- hexagonal CrSi2, -0.5% biaxial strain in the (0001) plane: PET-OMat-S (machine-learned potential) strain energy 0.715 meV per atom, average in-plane stress (σxx + σyy)/2 (tensile > 0) -1.956 GPa
- Cs2GeCl5Br [I4mm], +0.8% uniaxial strain along [110]: DFT-PBEsol strain energy 0.076 meV per atom, stress along the uniaxial loading direction (positive for tension) 0.101 GPa
- Nb2FePtSn2 [I-42d], -1.5% biaxial strain in the (100) plane: DFT-PBEsol strain energy 7.615 meV per atom, average in-plane stress (σxx + σyy)/2 (tensile > 0) -4.432 GPa
- hexagonal-diamond Ge, +2.4% biaxial strain in the (11-20) plane: DFT-r2SCAN strain energy 13.29 meV per atom, average in-plane stress (σxx + σyy)/2 (tensile > 0) 3.741 GPa